DFT results

Hf3SnSe8 (P-3m1)
functional: PBEsol
remark: doubtful: it includes the strain energy of another functional's geometry
formation energy: -1.04 eV/atom

ordered MoSe0.25Te1.75 (P3m1), neutral Te monovacancy (VTe) (site 1 of 7), 36-atom cell, chemical potentials of the pure elements
functional: SevenNet-l3i5 (machine-learned potential)
remark: doubtful: it includes the strain energy of another functional's geometry
E_form: 1.85 eV